According to SevenNet-0 (machine-learned potential), tetragonal VCu8 (I4/mmm, No. 139) (ε_[001] = +1.5%, uniaxial) (remark: not the ground state) has a mean atomic volume of 12.0 Å³/atom.
At the DFT-LDA level, rhombohedral Ru5Al2 (R-3m, No. 166) shows a magnetization M of 0.17 μB/atom.
According to HSE06 hybrid DFT, orthorhombic ZrMoSi (Pnma, No. 62) (remark: doubtful: it includes the strain energy of another functional's geometry) has an enthalpy of formation of -0.81 eV atom⁻¹.
At the r2SCAN+rVV10 level, monoclinic FeNb2TeS5 (Cm, No. 8) shows an enthalpy of formation of -0.90 eV atom⁻¹.
According to GGA-PBEsol, tetragonal Nb7Mo (P4/mmm, No. 123) (-1.5% equibiaxial strain in (110)) has a mean atomic volume of 17.0 Å³/atom.
According to WC, Ca3CePd4 (P4/mmm) (remark: doubtful: it includes the strain energy of another functional's geometry) has an enthalpy of formation of -0.63 eV atom⁻¹.
At the SCC-DFTB+LJ (tight binding) level, monoclinic C20H14S2 (P2_1/c, No. 14) (P = 3 GPa) (remark: doubtful) shows a harmonic mean of the directional hole effective masses of 5.008 m_e.
According to GGA-PBEsol, orthorhombic RuCoNi2 (Imm2, No. 44) (ε_[001] = -1.5%, uniaxial) has a computed band-gap energy of 0.00 eV.
At the HSE06 hybrid DFT level, Mn2CuPdNi2 (P4/mmm) (at 4 GPa) shows a magnetization M of 1.66 μB/atom.
At the rVV10 level, triclinic ordered Sn1.5Ge1.5Cl8 (P1, No. 1) (ε_[100] = +1.5%, uniaxial) shows a mean atomic volume of 26.2 Å³/atom.
According to GGA-PBEsol, trigonal GaAl3AsSb3 (P3m1, No. 156) (+1% equibiaxial strain in (10-10)) has a computed band-gap energy of 0.00 eV.
According to TPSS, monoclinic TlKIn2O2 (Cm, No. 8) (P = 8 GPa) has a density of states N(E) averaged over approximately E_F ± 0.2 eV of 0.120 states/eV per atom.
At the r2SCAN+D3(BJ) level, triclinic H3Te2 (P1, No. 1) shows a min. optical phonon freq. at Γ (imag. as negative) of 27.80 cm⁻¹.
According to GGA-PBEsol, TiAuNiGa (F-43m) (on the lattice of TiPdNiGa) (remark: doubtful: differences from other cells or methods may come from unequal k-meshes, smearings or other settings) has a single-crystal elastic constant C11 of 203.8 GPa, a single-crystal elastic constant C12 of 225.3 GPa and a single-crystal elastic constant C44 of 76.56 GPa.
At the GGA-PBEsol level, orthorhombic PtGeO (Pca2_1, No. 29) shows an enthalpy of formation of -0.86 eV atom⁻¹.
According to GGA-PBEsol, orthorhombic CsNaBi2Ti4O12 (Amm2, No. 38) has an enthalpy of formation of -2.48 eV atom⁻¹.